tetragonal As₂FeGa in I4̄2d, no. 122 by DFT-r2SCAN → magnetization M 0.00 Bohr magnetons per atom
HgZnTe2 in R3m by r²SCAN+rVV10 → magnetization M 0.00 Bohr magnetons per atom
triclinic Li₄MoO₅ in P1̄, no. 2 by r²SCAN+rVV10 → magnetization M 0.00 Bohr magnetons per atom
trigonal Ca₂N₂Y in P3̄m1, no. 164 by optB86b-vdW → magnetization M 0.00 Bohr magnetons per atom